Calculated properties

| compound | symmetry | theory | interlayer d-spacing of the bulk [Å] | nearest atom-pair distance across the interlayer gap [Å] |
|---|---|---|---|---|
| AgCuS₆ | C2/m, #12 | r²SCAN+rVV10 | 7.02 | 3.62 |
| Re₂O₅(SO₄)₂ | Pba2, #32 | r²SCAN+rVV10 | 5.87 | 2.65 |
| ScPSe3S | P-1 | r²SCAN+rVV10 | 6.78 | 3.58 |
| Ta₃TeIBr₆ | P3m1, #156 | r²SCAN+rVV10 | 6.78 | 3.65 |
| NiIrSe₄ | P2/m, #10 | r²SCAN+rVV10 | 5.01 | 2.96 |
| C₄H₈ClCuOS | P2₁/c, #14 | r²SCAN+rVV10 | 8.92 | 2.26 |
| BaSrNiGe | R3m, #160 | r²SCAN+rVV10 | 8.47 | 4.95 |
| Ba₂CaRh | Immm, #71 | r²SCAN+rVV10 | 6.51 | 4.42 |
| C₁₈H₆Ag₂N₁₄ | P2₁/c, #14 | r²SCAN+rVV10 | 5.45 | 2.41 |
| Pt₂SbS₆ | C2/m, #12 | r²SCAN+rVV10 | 5.61 | 3.47 |
| PtSbTe₄ | P2/m, #10 | r²SCAN+rVV10 | 5.77 | 3.40 |
| Ta₃SCl₇ | Cm, #8 | r²SCAN+rVV10 | 6.05 | 3.40 |
| divanadium pentoxide (V₂O₅) | Pnma, #62 | r²SCAN+rVV10 | 4.52 | 2.85 |
| carbon (C) | R-3m, #166 | r²SCAN+rVV10 | 3.35 | 3.35 |
| C₇H₇AgO₃S | P2₁/c, #14 | r²SCAN+rVV10 | 15.21 | 2.33 |
| KHg₂F₆ | C2/m, #12 | r²SCAN+rVV10 | 5.38 | 2.47 |